Simulation summary

We ran SevenNet-0 (machine-learned potential) on Li3TaNb2Co3Al3 [Imm2] (Imm2 order with 33% unlike pairs) and found that its energy relative to the Imm2 order with 100% unlike pairs is 31.89 meV/atom.